First-principles data

Ge(100)-(2×1), with one H on each dimer atom, recoil ejection of H from the surface, kick 50° from the outward normal at a random open azimuth to the H atom, which has 1 H-Ge bond to the surface and is outermost, 1.28 nm² cell at 0 K | RPBE on r²SCAN geometries (remark: the same calculation in r2SCAN missed its lab check on differences between elements' cohesive energies) | energy required to fully detach neutral H without re-optimisation of any atomic positions 2.95 eV
initially clean Al(110) surface with O at a coverage of 4.4 × 10¹⁴ cm⁻², recoil ejection of AlO from the surface, kick along the outward normal to the group AlO as a whole with ligands that it shared with its neighbours, which has 1 Al-Al, 3 Al-O and 1 O-Al bonds to the surface and whose Al lies 0.94 Å below the highest atom, 0.90 nm² cell at 0 K | PBEsol on r²SCAN geometries (remark: the same calculation in r2SCAN missed its lab check on differences between elements' cohesive energies) | unrelaxed binding energy of AlO (cost of removal as a neutral unit, all atoms fixed) 9.87 eV
Si0.5Ge0.5(100)-(2×1), with one H on each dimer atom, then modified (added HCl: 2.4 per nm²), recoil ejection of Cl from the surface, kick along the outward normal to the Cl atom, which has 1 Cl-Si bond to the surface and is outermost, 1.22 nm² cell at 0 K | HSE06 on r²SCAN geometries (remark: not checked against measurements) | energy required to fully detach neutral Cl without re-optimisation of any atomic positions 4.43 eV
rearranged form of amorphous HfO2 with F, then modified (O replaced by 2 F: 3.3 per nm²), recoil ejection of HfF from the surface, kick along the outward normal to the group HfF as a whole, which has 6 Hf-F bonds to the surface and whose Hf lies 1.82 Å below the highest atom, 1.19 nm² cell at 0 K | DFT-r2SCAN (remark: not checked against measurements; a learned potential made the glass) | unrelaxed binding energy of HfF (cost of removal as a neutral unit, all atoms fixed) 22.43 eV
initially bare Mo(110), then modified (added H: 10.7 per nm²), recoil ejection of H from the surface, kick along the outward normal to the H atom, which has 3 H-Mo bonds to the surface and is outermost, 0.84 nm² cell at 0 K | DFT-r2SCAN (remark: this method missed its lab check on differences between elements' cohesive energies) | energy required to fully detach neutral H without re-optimisation of any atomic positions 3.19 eV
AlN(0001) with NH2 on three in four of the top Al atoms and NH3 on the rest, recoil ejection of Al(NH3) from the surface, kick along the outward normal to the group Al(NH3) as a whole, which has 3 Al-N bonds to the surface and whose Al lies 2.54 Å below the highest atom, 1.00 nm² cell at 0 K | HSE06 on r²SCAN geometries (remark: not checked against measurements) | unrelaxed binding energy of Al(NH3) (cost of removal as a neutral unit, all atoms fixed) 14.08 eV
initially clean TiN(100) with 2.8 Cl atoms added per nm², recoil ejection of TiCl from the surface, kick along the outward normal to the group TiCl as a whole, which has 5 Ti-N bonds to the surface and whose Ti lies 2.31 Å below the highest atom, 0.71 nm² cell at 0 K | RPBE on r²SCAN geometries (remark: not checked against measurements) | unrelaxed binding energy of TiCl (cost of removal as a neutral unit, all atoms fixed) 7.40 eV